Simulation summary

In2AlPSb2 (I-4m2), point defect Si_Al, 1 out of 5 by GGA-PBEsol (remark: doubtful) → substitutional energy 1.05 eV
CaScAu4Al2 (R-3m) by r²SCAN+D3(BJ) → density of states within about 0.4 eV of the Fermi energy 0.370 states/eV per atom